First-principles data

PZT 50/50 (Pb2ZrTiO6) (Pmm2), fluorine incorporated on the oxygen sublattice (F(O)) (next to 2 Ti), 8.33% F doping
functional: HSE06
computed widest gap near the Fermi level: 1.710 eV
computed gap between filled and empty levels: 1.353 eV
net spin moment of the cell: 1 μB
largest spin moment on one atom: 0.862 μB

Hf2TiSSe5 (Cm), bromine incorporated on the selenium sublattice (Br(Se)) (site 5 of 5), substitution level 1/15
functional: SCAN+rVV10
computed widest gap near the Fermi level: 0.553 eV
computed gap between filled and empty levels: 0.000 eV

Cd6S5Se (C222), neutral cadmium vacancy defect (Vac(Cd)) (next to 4 S), 24-atom simulation cell
functional: WC
remark: doubtful: the moment doesn't fit the electron count, so bands are partly filled on this k-mesh
computed widest gap near the Fermi level: 0.913 eV
computed gap between filled and empty levels: 0.000 eV

ordered Sn0.125Ge0.25Si0.625 (P-42m), neutral tin interstitial (Sn(i)), 32-atom simulation cell
functional: revPBE0
computed widest gap near the Fermi level: 0.699 eV
computed gap between filled and empty levels: 0.000 eV

cesium diuranate (Cs2U2O7) (C2/m), neutral oxygen interstitial (O(i)), 33-atom simulation cell
functional: HSE06
computed widest gap near the Fermi level: 3.199 eV
computed gap between filled and empty levels: 3.199 eV

BeTe (F-43m), S substituting for Te, 12.5% S
functional: HSE06
computed widest gap near the Fermi level: 2.508 eV
computed gap between filled and empty levels: 2.508 eV
expt.: undoped BeTe (zinc blende, F-43m): band gap = 2.8 eV (300 K, indirect, optical reflection)

SnSi2N4 (Pm), antimony incorporated on the silicon sublattice (Sb(Si)) (site 3 of 4), substitution level 1/8
functional: HSE06
remark: doubtful
computed widest gap near the Fermi level: 1.300 eV

GaAl5PAs5 (Pmm2), neutral arsenic vacancy defect (Vac(As)) (site 4 of 5), 24-atom simulation cell
functional: PBEsol
computed widest gap near the Fermi level: 0.558 eV
computed gap between filled and empty levels: 0.000 eV

CsVMo2O8 (P-3), tungsten incorporated on the molybdenum sublattice (W(Mo)), substitution level 1/6
functional: HSE06
remark: doubtful: the cells may differ in a second way, such as a distortion that only some of them made, so their differences needn't come from the stated change
computed widest gap near the Fermi level: 2.433 eV
computed gap between filled and empty levels: 2.433 eV

Mg2Zn3Se4Te (R3m), neutral antisite tellurium on the selenium sublattice (Te(Se)) (site 4 of 4), 40-atom simulation cell
functional: BEEF-vdW
computed widest gap near the Fermi level: 0.632 eV
computed gap between filled and empty levels: 0.632 eV

CdHgSSe (Cm)
functional: HSE06
computed widest gap near the Fermi level: 0.834 eV
computed gap between filled and empty levels: 0.834 eV

ordered In0.75Ga0.25S (Pm), neutral indium vacancy defect (Vac(In)) (site 1 of 3), 32-atom simulation cell
functional: HSE06
remark: doubtful
computed widest gap near the Fermi level: 0.968 eV